Simulation summary

Crystal; Symmetry; Case; Method; Remark; γ_surf [J m⁻²]
GdFeNi4; P-6m2; (11-21) surface; DFT-r2SCAN; -; 1.93
Cd9Pd4Y11 (130); Cmmm; -; DFT-r2SCAN; -; 1.22
CInTi2 MAX phase (10-10); -; -; DFT-r2SCAN; -; 1.87
gadolinium orthochromite (100); Pnma; -; DFT-r2SCAN; -; 1.69
Ba3O9SrTa2 (10-13); P63/mmc; -; DFT-r2SCAN; may be polar; 1.02
Pt8V (411); I4/mmm; -; DFT-r2SCAN; -; 1.95
Ti3NiZn2; P4mm; (103) surface, no spin; r2SCAN+rVV10; -; 2.30
Li3S27Sb17 (001); P1; another cut; r2SCAN+rVV10; may be polar; 0.32
Mn3Al2Ge; Cmmm; (151) surface; DFT-r2SCAN; -; 1.40
fcc Y; Fm-3m; (110) surface; DFT-r2SCAN; -; 1.10
As2STe2 (201); C2/m; -; r2SCAN+rVV10; -; 0.21
Al2Cu2S3Te (11-1); C2; -; r2SCAN+rVV10; -; 0.64
CaIn; Pm-3m; (110) surface; r2SCAN+rVV10; -; 0.81
LiSe4Sn3 (001); I4/mmm; -; RPBE; -; 0.08
Ag2CdGeSe2Te2 (130); C2; -; DFT-r2SCAN; perhaps lowered by a distortion; 0.31
P4S13V2 (100); P-1; -; r2SCAN+rVV10; -; 0.26
B8Nb7Ru6 (12-30); P6/m; -; DFT-r2SCAN; -; 3.15
BaSb3Sr (110); Pnna; -; r2SCAN+rVV10; -; 0.53
monocalcium silicate (110); C2/c; -; DFT-r2SCAN; -; 0.82
CaNi4Sn2; I4/mcm; (110) surface, no spin; DFT-r2SCAN; -; 1.34
ErTl7 (112); P4/mmm; -; r2SCAN+rVV10; -; 0.57
Fe3Pt13 (010); Amm2; -; DFT-r2SCAN; -; 1.60
As2Ba2Cd (010); Cmc21; -; r2SCAN+rVV10; -; 0.76
Mn2Ir; Cmmm; (111) surface; DFT-r2SCAN; -; 2.32
In3PTe3 (110); Pmn21; -; DFT-r2SCAN; -; 0.36
Nb6OsPt (111); Pm-3; -; DFT-r2SCAN; -; 2.87
BaPt5 (21-30); P6/mmm; -; DFT-r2SCAN; -; 1.49
Ni2Sn (21-30); P63/mmc; no spin; DFT-r2SCAN; -; 1.31
AgInSc (11-20); P-62m; -; DFT-r2SCAN; -; 1.15
Ba3O9Sb2Sr (011); P-1; -; DFT-r2SCAN; perhaps lowered by a distortion; 1.03
B8P8PtSi15 (221); C2; -; DFT-r2SCAN; -; 1.51
praseodymium indate (21-30); P63cm; -; DFT-r2SCAN; -; 1.00